DFT results

formula & space group & method & result \\
\hline
GaB5P6 & P31m & PET-MAD-S 1.6 (machine-learned potential) & Voigt–Reuss–Hill shear modulus 125.5 GPa; VRH Young's modulus 295.4 GPa; maximum phonon frequency at Γ (simulation cell) 786.7 cm^-1; ΔH_mix relative to GaP (P63mc) and BP (P63mc) 97.32 meV atom⁻¹; Poisson's ratio from the Hill-averaged bulk and shear moduli 0.176; calculated Vickers hardness (empirical relation) 18.96 GPa \\
tetragonal SiS2 & I-42d & PET-OMAD-S (machine-learned potential) & Voigt–Reuss–Hill shear modulus 14.93 GPa; VRH Young's modulus 37.04 GPa; elastic tensor component C11 49.49 GPa; elastic tensor component C12 -5.23 GPa; elastic tensor component C13 26.58 GPa; elastic tensor component C33 46.04 GPa \\
Mg2Cd3S4Se & Imm2 & PET-MAD-S 1.6 (machine-learned potential) & Voigt–Reuss–Hill shear modulus 17.48 GPa; VRH Young's modulus 47.59 GPa; Poisson's ratio from the Hill-averaged bulk and shear moduli 0.361; longitudinal sound speed in the polycrystalline material 4.510 km s⁻¹; v_t (polycrystal) 2.103 km s⁻¹; Θ_D (elastic) 241.4 K \\
MgGeAsP & I212121 & PET-OMAD-S (machine-learned potential) & Voigt–Reuss–Hill shear modulus 26.86 GPa; VRH Young's modulus 70.08 GPa; maximum phonon frequency at Γ (simulation cell) 358.7 cm^-1; ΔH_mix relative to MgGeP2 (I-42d) and MgGeAs2 (I-42d) 3.136 meV atom⁻¹; Poisson's ratio from the Hill-averaged bulk and shear moduli 0.304; longitudinal sound speed in the polycrystalline material 5.130 km s⁻¹ \\